DFT results

GeF4 (I-43m), at p = 6 GPa | rVV10 | minimum optical phonon frequency ω_min at the Γ point (imaginary modes negative): 140.5 cm^-1
SrCaCl2Br2 (P-1) | HSE06 | calculated Eg: 6.20 eV
HfAgSn (P6_3mc) | r2SCAN | near-Fermi-level density of states (DOS, window half-width ≈ 0.2 eV): 0.278 states/eV per atom | free-carrier plasma energy averaged over all directions: 3.247 eV | free-carrier plasma energy in the ab plane: 2.181 eV | orientationally averaged ρλ figure of merit: 27.07 10⁻¹⁶ Ω m² | ρ0λ within the basal plane: 57.07 10⁻¹⁶ Ω m² | out-of-plane (c-axis) ρλ product: 13.19 10⁻¹⁶ Ω m²
Hf3C (Immm) | HISS | near-Fermi-level density of states (DOS, window half-width ≈ 0.4 eV): 0.509 states/eV per atom | max. Γ phonon freq. (computed cell): 633.6 cm^-1
Zr2Mo3N5 (P-6m2) | PBEsol | mass density: 8.392 g/cm^3 | nearest-neighbor distance averaged over all atoms: 2.185 Å | a: 2.943 Å | unit cell dimension c: 14.25 Å | average Zr-site bond length (6 nearest neighbors): 2.291 Å
CaCo2O6 (P-31m) | MACE-MPA-0 (machine-learned potential) (remark: doubtful: it relaxed to a cell whose proportions differ from the given one's by over 8%) | elastic constant C44: 34.74 GPa | Hill-averaged Poisson ratio: 0.336 | polycrystalline longitudinal sound velocity: 6.017 km s⁻¹ | vt (polycrystal): 2.989 km s⁻¹ | Debye temperature derived from elastic moduli: 443.8 K
SrCaZnGa (F-43m), lattice fixed to that of SrCaMgGa | HSE06 | near-Fermi-level density of states (DOS, window half-width ≈ 0.2 eV): 0.561 states/eV per atom
NaBaAgSnS4 (I-4) | r2SCAN | a: 7.122 Å | unit cell dimension c: 8.153 Å | mass density: 4.137 g/cm^3 | nearest-neighbor distance averaged over all atoms: 2.585 Å | minimum first-shell distance around Ba: 3.343 Å | longest Ba–neighbour distance in the first coordination sphere: 3.367 Å
orthorhombic BaSi2 (Pnma), +1.5% strain along [001], no Poisson relaxation | r2SCAN | minimum optical phonon frequency ω_min at the Γ point (imaginary modes negative): 53.27 cm^-1
ZrSn3S7Se (R3m) | HSE12 | calculated minimum direct energy gap: 1.819 eV
Zn2PBr (I-42d), -1% axial strain in the [001] direction | PET-OMat-S (machine-learned potential) | volume per atom: 24.3 A^3/atom
AuBr3 (P-1) | HSE06+D3 | longest Au–neighbour distance in the first coordination sphere: 2.486 Å